Simulation summary

Task: estimate the CCSD(T)//ωB97X-D3(BJ) result for the gas-phase dissociative ionization e⁻ + BCl2(NMe3) → BCl(NMe3)⁺ + Cl + 2 e⁻ (remark: not checked against measurements).
Answer: 0 K thermochemical threshold energy 10.37 eV

Task: estimate the DD-PBE0 on r2SCAN geometries result for a single Mg interstitial in amorphous SiO₂ containing one OH group for every six Si atoms (lowest-energy site per supercell, averaged over supercells) (remark: not checked against measurements; the glass is a bond-switching model).
Answer: transition level ε(2+/0) measured from the VBM 6.24 eV

Q: What does r²SCAN give for an O atom (bonded to 2 Ga and 1 Zn; 2.51 Å from the defect) at an O vacancy (charge +2; the missing O was bonded to 1 Ga and 3 Zn; nearest metals Zn at 1.8 Å, Zn at 2.3 Å, Zn at 2.3 Å, Ga at 2.3 Å and Ga at 3.2 Å) in amorphous In-Ga-Zn-O (In:Ga:Zn = 1:1:4) (remark: such values missed their lab check; a learned potential made the glass; includes a lasting rearrangement of the glass)?
A: The C_Q(¹⁷O) is 5.75 MHz and the quadrupolar asymmetry parameter η_Q is 0.57.

Q: What does HSE06 give for Fe incorporated on the Si sublattice (Fe_Si) in quartz (silicon dioxide) (space group P3₂21) (charge +1, spin 3/2, about C2 symmetry, nucleus: Fe with 4 O at 1.69 Å, part of the defect and with the most spin) (remark: transition-metal guests' couplings missed their lab check; the orbital term is left out, and may be large)?
A: The principal value of A(⁵⁷Fe) closest to zero is -9.84 MHz, the principal component of the ⁵⁷Fe hyperfine tensor (second largest in magnitude) is -10.2 MHz, the largest-magnitude principal value of the ⁵⁷Fe hyperfine tensor is -21.0 MHz and the core spin-polarisation part of the isotropic HFCC a_iso of ⁵⁷Fe is -28.5 MHz.

Task: estimate the LAK on r2SCAN geometries result for an In atom (neighbours O at 2.16, 2.17, 2.20, 2.25 and 2.26 Å; H at 1.86 Å; nearest metal In at 3.16 Å; 1.86 Å from the defect) at interstitial H (charge -1; as H on metal; nearest metals In at 1.9 Å, In at 2.1 Å, In at 3.0 Å, Zn at 3.3 Å and Ga at 3.6 Å) in amorphous In-Ga-Zn-O (In:Ga:Zn = 4:2:3) (remark: such values missed their lab check, which had only other elements; a learned potential made the glass; usually not the lowest form at this charge; the sign means little, as η is near 1).
Answer: quadrupole coupling constant C_Q of ¹¹⁵In 87 MHz and quadrupolar asymmetry parameter η_Q 0.97

Q: What does binary-encounter-Bethe (BEB) theory on Hartree-Fock orbitals with an ωB97M-V threshold give for gaseous Ge(SiCl3)Cl3 (name: trichloro(trichlorosilyl)germane) (remark: not checked against measurements)?
A: The Maxwell-averaged electron ionisation rate coefficient ⟨σv⟩ at T_e = 2 eV is 2.6e-16 m³/s, the Maxwell-averaged electron ionisation rate coefficient ⟨σv⟩ at T_e = 3 eV is 2.9e-15 m³/s, the Maxwell-averaged electron ionisation rate coefficient ⟨σv⟩ at T_e = 5 eV is 2.4e-14 m³/s and the Maxwell-averaged electron ionisation rate coefficient ⟨σv⟩ at T_e = 10 eV is 1.4e-13 m³/s.

Q: What does PBEsol ΔSCF on r2SCAN+rVV10 geometries give for a Ti atom (in I3Ti; bonded to 3 I, and to 3 Ru of the surface) of reacted TiI4 (split into I3Ti (on Ru) and I (on Ru)) on Ru(0001) (clean surface) (adsorbed at a surface density of 0.99 × 10¹⁴ per cm²) (remark: not checked against measurements; other products may be lower; less sure for a transition metal in a compound)?
A: The core-level Ti 2p3/2 binding-energy shift (relative to Ti bonded to 4 I in gaseous titanium tetraiodide, after adding the adsorbate-free surface's work function) is -3.54 eV.

Q: What does transition-state theory on r2SCAN+rVV10 give for the reaction Ge2H6(g) → GeH3* + GeH3* (dissociative adsorption; GeH3 goes to the Si rest atom and GeH3 to the Si adatom) at an adatom and the nearest rest atom (bare Si and bare Si) on clean Si(111)-2×2 with adatoms (1.54 nm² cell) (remark: this method missed its lab check on barriers)?
A: The log10 of the gas-surface reaction rate in s⁻¹ per free site at a reactant gas pressure of 1 Torr and 400 °C is 0.4, the log10 of the gas-surface reaction rate in s⁻¹ per free site at a reactant gas pressure of 1 Torr and 600 °C is 0.8, the log10 of the gas-surface reaction rate in s⁻¹ per free site at a reactant gas pressure of 1 Torr and 800 °C is 1.1, the log10 of the gas-surface reaction rate in s⁻¹ per free site at a reactant gas pressure of 1 Torr and 1000 °C is 1.3, the log k (base 10, s⁻¹) referenced to the adsorbed state, T = 400 °C is 8.2 and the log k (base 10, s⁻¹) referenced to the adsorbed state, T = 600 °C is 9.1.

Q: What does harmonic transition-state theory on optB88-vdW//rev-vdW-DF2 give for SiI₄_ads → SiI₃_ads + I_ads on silicon-terminated TaSi₂(10-12) (remark: the same calculation in rev-vdW-DF2 missed its lab check on barriers; the surface itself rearranges; it probably has a faster way to split)?
A: The log10 k_b (s⁻¹ per site, unit coverages) at 300 °C is -1.9.

Task: estimate the PW6B95-D3(BJ)//ωB97X-D3(BJ) result for the gas-phase ligand-exchange reaction GeH₄ + SiH₃N(CH₃)₂ → GeH₃N(CH₃)₂ + SiH₄ (remark: not checked against measurements).
Answer: singlet TS enthalpy relative to isolated reactants (T = 298 K) 135.6 kJ/mol

Task: estimate the r2SCAN with a full core hole result for an O atom (neighbours Ga at 1.95 Å (which has 5 O), In at 2.08 Å (5 O), In at 2.27 Å (6 O), In at 2.39 Å (6 O)) in amorphous In-Ga-O with In:Ga = 1:1 (quenched structure 2, no defects, broadening of 1 eV, energy axis shifted so the ZnO peak matches experiment) (remark: such values missed their lab check; a learned potential made the glass).
Answer: O K-edge absorption onset at a cross section of 0.25 Mb 531.98 eV, centre of gravity of the oxygen K-edge X-ray absorption spectrum over 528–548 eV 538.10 eV, location of the 1st of 3 maxima in the O K-edge absorption cross-section 534.7 eV, O K-edge XAS peak position (peak 2 of 3) 537.8 eV and O K-edge absorption peak energy (3rd of 3 peaks) 540.5 eV

Q: What does ωB97X-D3(BJ) give for the reaction of SiH(CH₃)₃ with CH₃OH to form Si(CH₃)₃(OCH₃) and H₂ in the gas phase?
A: The length of the newly formed Si–O bond in the first product is 1.66 Å, the Si-O Mayer BO (bond formed, product 1) is 1.12, the q_Hirshfeld(Si) in product 1 is 0.43 e, the internuclear distance R(H–H) of the bond created in the second product is 0.76 Å and the second-product Mayer bond order for the new H-H bond is 1.00.

Task: estimate the rev-vdW-DF2 result for breakdown of Al(CH₃)₂ClF already adsorbed on Al/Rh-terminated RhAl(110) into Al(CH₃)ClF* and CH₃* (remark: this method missed its lab check; an earlier saddle may be higher).
Answer: forward barrier E_a,fwd, referenced to the adsorbed reactant 0.17 eV

Q: What does PBEsol ΔSCF on r2SCAN geometries give for C on Al's site next to F on O's site in alpha-Al2O3 (space group R-3c) (charge +2, atom: O with 1 C at 1.31 Å and 1 Al at 2.03 Å, 1.3 Å from the defect) (remark: such values missed their lab check)?
A: The O 1s core-level binding energy shift from the defect-free crystal is 3.08 eV.

Task: estimate the r2SCAN+rVV10 result for the etch step *GaCl + *N + HF(g) + H2O(g) → *GaCl-F + *N-H + H2O(g) (HF splitting its H-F bond over GaCl and N, with H2O as the proton's relay) on GaN(0001), with three Cl for every four top Ga atoms (at a site where one N atom starts bonded to Ga at 1.93, Ga at 1.94, Ga at 1.95, Ga at 1.98 Å, 1.05 nm² cell) (remark: not checked against measurements; other bonds change too; the polar slab has an unscreened field).
Answer: coadsorption energy of the two molecules before reaction (negative = bound) -1.43 eV

Q: What does LAK on r2SCAN geometries give for an O atom (bonded to 2 Ga and 1 Zn; 3.52 Å from the defect) at interstitial H (charge -1; as a hydroxyl; nearest metals Zn at 2.5 Å, In at 2.7 Å, Ga at 2.8 Å, In at 2.8 Å and In at 3.0 Å) in amorphous In-Ga-Zn-O (In:Ga:Zn = 1:3:2) (remark: such values missed their lab check; a learned potential made the glass; metals trap two of the electrons, and in HSE06 such forms are almost never as stable as charge +1; includes a lasting rearrangement of the glass)?
A: The C_Q(¹⁷O) is 3.75 MHz.

Task: estimate the HSE06 on r2SCAN+rVV10 geometries result for the 180-degree domain wall lying in the (110) plane of tetragonal BaTiO₃ (out-of-plane-polarized, biaxial in-plane strain ε_∥ = -0.5%) (remark: not checked against measurements; the cell's two walls may interact; may not be converged with the cell's length).
Answer: E_a for one-step motion of the whole domain wall, per unit area 37.2 mJ/m²

Task: estimate the RPBE-D3(0) on r2SCAN+rVV10 geometries result for one Br atom on free-standing monolayer h-BN with a divacancy (remark: r2SCAN+rVV10 missed the one such barrier measured; bonds of the sheet break open; only between two bound sites, not for getting free; leaving the opening costs more; partly strain, at r2SCAN+rVV10's lattice constant).
Answer: activation barrier for migration from the landing site through the 2D layer 0.91 eV

Task: estimate the rev-vdW-DF2 result for adsorbed NHNH on Rh(111) with preadsorbed F at 11.9 atoms/nm² (simulation cell of 1.01 nm² in the surface plane).
Answer: net Bader charge of the adsorbate 0.54 e, work function change upon adsorption, ΔΦ -0.59 eV and highest harmonic vibrational frequency of the adsorbate 2540 cm^-1

Q: What does RPBE//rev-vdW-DF2 give for the decomposition CH₃CNCH₃* → CH₃NCCH₂* + H* over MnP-structured RhSi (011), Si termination, axes b < a < c?
A: The forward barrier E_a,fwd, referenced to the adsorbed reactant is 1.29 eV.

Task: estimate the collision-limit rate theory on ωB97M-V//ωB97X-D3(BJ) result for the gas-phase protolysis RhCl(CO)2 + CH3OH → Rh(CH3O)(CO)2 + HCl (remark: this method missed its lab check on rates; no saddle was found, and the real rate may be far lower).
Answer: log10 of an upper limit on the reaction probability per collision at 100 °C in the high-pressure limit -12.0, log10 of an upper limit on the reaction probability per collision at 200 °C in the high-pressure limit -9.6, log10 of an upper limit on the reaction probability per collision at 300 °C in the high-pressure limit -8.0 and log10 of an upper limit on the reaction probability per collision at 400 °C in the high-pressure limit -6.9

Task: estimate the r2SCAN+rVV10 result for a rearranged form of bare C54-TiSi2(001), after adsorbing 5.1 Cl per nm² (lateral cell area of 1.57 nm²) (remark: a rebuilt layer, which a real surface needn't reach; from a provisional projection).
Answer: arithmetic mean of the Cl-Ti ICOHP over added Cl atoms bonded to 1 Ti -4.70 eV and mean Cl-Ti bond order (ICOBI) for added Cl bonded to 1 Ti 0.90

Task: estimate the r2SCAN on r2SCAN+rVV10 geometries result for one Ne atom in a-HfSiO₄ (at the migration bottleneck of one glass model, inside a ring with 2 Hf, 3 Si and 5 O members, centred 2.26 Å from the nearest atom before gas insertion, tightest contact 2.47 Å from guest Ne to host O) (remark: not checked against measurements; a learned potential made the glass; the top is approximate, as no saddle converged).
Answer: permeation activation energy E_P (maximum along the most favorable pathway through the glass, measured from the free gas) 0.51 eV and E_TS − E_min for diffusion (TS: highest point of the easiest path through the glass, min: lowest-energy site) 0.57 eV

Q: What does transition-state theory on r2SCAN+rVV10 give for the reaction [C5H7O2]* + Ti(NMe2)4 → NMe2* + [C5H7O2]Ti(NMe2)3 (Ti(NMe2)4 = tetrakis(dimethylamido)titanium) at a full inhibitor layer of acetylacetone (enol) (bound by Hacac + NH2* → C5H7O2* + NH3; 3.4 per nm²), less one molecule per cell, on a-Si₃N₄ surface bearing 4.3 NH₂ groups and 4.3 NH groups per nm² (surface cell area 1.16 nm², p = 10 Pa) (remark: not checked against measurements; from a constrained structure, not a true saddle; its edge-sharing tetrahedra may be unusually reactive; one patch of a glass that a learned potential made; the final products' energy is unknown; the slab has a lower form; with estimated vibrations)?
A: The log10 of the net rate per site in s⁻¹ at 150 °C, ignoring competing reactions is -42.7, the log10 of the net rate per site in s⁻¹ at 250 °C, ignoring competing reactions is -35.4 and the log10 of the net rate per site in s⁻¹ at 350 °C, ignoring competing reactions is -30.3.

Q: What does transition-state theory on r2SCAN+rVV10 give for the reaction SiMe3(NHSiMe3) → SiMe3* + NHSiMe3* (SiMe3(NHSiMe3) = hexamethyldisilazane) on bare Mo(110) slab (surface cell area 1.12 nm², p = 10 Pa) (remark: this method missed its lab check on sticking probabilities; crowded by its periodic images; from a constrained structure, not a true saddle; the product can fall back, so it assumes a further step that takes 1 s; with estimated vibrations)?
A: The log10 of the net rate per site in s⁻¹ at 150 °C, ignoring competing reactions is 4.3, the log10 of the net rate per site in s⁻¹ at 250 °C, ignoring competing reactions is 4.3, the log10 of the net rate per site in s⁻¹ at 350 °C, ignoring competing reactions is 4.1 and the log10 of the net rate per site in s⁻¹ at 450 °C, ignoring competing reactions is 2.2.

Q: What does ωB97M-V/SMD//B3LYP-D4 give for the aqueous cleavage of the Si-N bond of Si(NH2)3-N(SiH3)2 (a cluster model of silicon nitride) by NH2OH (by its O) (with 3 extra explicit water molecules and 1 M etchant, via an associative route) (remark: this method missed its lab check)?
A: The complexation free energy at 25 °C (reactant complex minus separated reactants) is 21.1 kJ/mol, the G_rel of the 1st TS (forming Si–O bond, 25 °C, zero at separated reactants) is 71.5 kJ/mol, the Gibbs free energy at 25 °C of adduct intermediate Int1 referenced to the infinitely separated reactants is 3.1 kJ/mol, the Gibbs free energy of the second transition state (H transfer) relative to the separated reactants at 25 °C is 34.4 kJ/mol, the ΔG(separated reactants → adduct Int2) at 25 °C is 33.0 kJ/mol and the ΔG(isolated reactants → TS3) at 25 °C with the Si-O bond forming in TS3 is 68.1 kJ/mol.

Task: estimate the rev-vdW-DF2 result for one Cu atom on a free-standing 1H-TaS₂ sheet with an O impurity on one S site of the upper surface (landing site when arriving from above).
Answer: Bader charge on the Cu atom 0.58 e, Hirshfeld magnetic moment of Cu 0.00 μ_B, spin moment of the whole cell (N↑ − N↓) 0 μ_B, shortest Cu–S interatomic distance 2.25 Å and shortest Cu–Ta interatomic distance 2.66 Å

Task: estimate the harmonic transition-state theory on r2SCAN+rVV10//rev-vdW-DF2 result for SiIN(C(CH₃)(NCH₃))(CH₃)(a) fragmentation to SiN(C(CH₃)(NCH₃))(CH₃)(a) + I(a) on (111)-oriented NiSi₂ with a terminating layer of Si (remark: the same calculation in rev-vdW-DF2 missed its lab check on barriers).
Answer: log10 of the rate constant of the forward reaction in s⁻¹ at 200 °C 9.6, log10 of the rate constant of the forward reaction in s⁻¹ at 300 °C 10.1, log10 of the rate constant of the forward reaction in s⁻¹ at 400 °C 10.4 and log10 k_b (s⁻¹ per site, unit coverages) at 300 °C 8.9

Q: What does HSE06 on r2SCAN geometries give for an In atom (bonded to 5 O; 3.48 Å from the defect) at interstitial H (charge +1; as a hydroxyl; nearest metals Ga at 2.4 Å, In at 2.7 Å, In at 2.8 Å, Ga at 2.9 Å and Zn at 3.0 Å) in amorphous In-Ga-Zn-O (In:Ga:Zn = 2:1:1) (remark: such values missed their lab check, which had only other elements; a learned potential made the glass)?
A: The quadrupole coupling constant C_Q of ¹¹⁵In is 267 MHz.

Q: What does r²SCAN give for face-centered cubic Al(111) with one adsorbed Si atom in each surface cell (slab supercell with a 111 Å² surface area per side)?
A: The average Al-Si bonding distance, added atoms to substrate atoms is 2.47 Å.

Task: estimate the transition-state theory on rev-vdW-DF2//r2SCAN+rVV10 (no better than guessing on published processes) result for the initial uptake of MoCl5 after the inhibitor ethanol (100 Pa; a layer with a one-molecule gap in each cell wherever it stays) on pristine Mo(110) against a methylated amorphous SiO₂ model of SiOCH bearing 2.8 Si-CH₃ and 1.4 OH groups per nm² (under 10 Pa of precursor) (remark: this method missed its lab check on sticking probabilities; first steps on ideal surfaces, not a film's selectivity; one patch of a glass that a learned potential made; the slab may have a lower form; this approach missed its lab check on selectivity; uptake on Mo(110) is rough; uptake on SiOCH is rough).
Answer: log10 of the relative uptake rate on Mo(110) versus SiOCH at 250 °C 4.2, log10 of the relative uptake rate on Mo(110) versus SiOCH at 400 °C 4.3 and log10 of the relative uptake rate on Mo(110) versus SiOCH at 550 °C 4.4

Q: What does r²SCAN give for Cl substituting for Ni at the Σ3 (111)[1-10] symmetric tilt grain boundary in CsCl-type NiAl (most stable site, one solute atom per 0.57 nm²)?
A: The minimum Cl-Ni distance from the solute is 2.09 Å, the minimum Cl-Al distance from the solute is 2.35 Å, the QTAIM charge of the Cl solute is -1.05 e and the Voronoi volume of the Cl solute is 15.0 Å^3.